{"formula": "initially clean Ge(100)-p(2×2) with buckled dimers after adsorption of 7.8 I atoms per nm²", "case": "surface area of 1.28 nm² per cell", "xc": "r²SCAN+rVV10", "remark": "a rebuilt layer, which a real surface needn't reach; from a provisional projection", "mean ICOHP of the intact Ge–Ge back bonds before modification, for surface Ge bonded to 1 I of the added atoms [eV]": -4.90, "ICOHP_avg,after of retained Ge–Ge back bonds for surface Ge coordinated by 1 added I [eV]": -4.95}